DFT results

compound, space group, theory, result
CaRbSbCl6, P312, r²SCAN+rVV10, volume per atom 32.6 Å3/atom
TaNb12Pd3, Pmmm, DFT-r2SCAN, bare plasma frequency ωpl 2.36 eV; rms band velocity at the Fermi level 1.88 ×10⁵ m/s; product of resistivity and mean free path 18.9 ×10⁻¹⁶ Ω m²; smallest principal plasma frequency 1.91 eV; highest plasma frequency ωp in any direction 2.82 eV; resistivity scaling figure of merit ρλ for the best axis 13.7 ×10⁻¹⁶ Ω m²
PdSrRbF6, Imma, DFT-r2SCAN, electron DOS mass mde 5.2 m₀; CB effective density of states at 300 K 2.9e+20 per cm³; energy of the next same-spin conduction band above the lowest conduction band 0.00 eV; effective mass of holes 4.6 m₀; hole DOS mass mdh 12 m₀; effective density of states in the valence band at 300 K 1e+21 per cm³
Ag2CdGeCl6, R3, r²SCAN+rVV10, average electron effective mass 0.90 m₀
Ti2TaPt, P42/mmc, DFT-r2SCAN, 3d-projected electron count per Ti site in the occupied bands 2.9; Ti 3d-band center vs. EF (occupied states) -1.45 eV; 5d-projected electron count per Ta site in the occupied bands 4.1; Ta 5d-band center vs. EF (occupied states) -2.25 eV; 5d-projected electron count per Pt site in the occupied bands 8.8; Pt 5d-band center vs. EF (occupied states) -4.30 eV
FeCaPoO6, P-31c, r²SCAN+U, average electron effective mass 3.30 m₀
GaCo8Zr3, R3m, DFT-r2SCAN, shear modulus μ 44.9 GPa; Young's modulus 123 GPa; Poisson ratio 0.37; theoretical density 8.35 g/cm3; inverse volume compressibility 162 GPa; universal anisotropy 1.3
TbDyP2O8, I-4m2, DFT-r2SCAN, electron effective mass in the ab plane 1.5 m₀; me* along c 2.0 m₀